DFT results

When a rearranged form of bare β-Si3N4(0001), after adsorbing 12.0 H per nm² (1.50 nm² cell) is calculated with r2SCAN+rVV10 (remark: a rebuilt layer, which a real surface needn't reach; from a provisional projection), the initial-state average ICOHP of the back bonds to Si left unbroken, for surface N that gains 1 added H neighbors is -8.06 eV and the final-state average ICOHP of the unbroken back bonds to Si of surface N atoms having 1 added H neighbors is -8.35 eV. When initially bare Si(100), with buckled dimers (p(2×2)), after adsorbing 1.7 I per nm² (1.18 nm² cell) is calculated with r2SCAN+rVV10 (remark: from a provisional projection), the initial-state average ICOHP of the back bonds to Si left unbroken, for surface Si that gains 1 added I neighbors is -5.59 eV and the back-bond strength as mean ICOHP after modification, intact Si–Si bonds of surface Si bonded to 1 added I is -5.22 eV.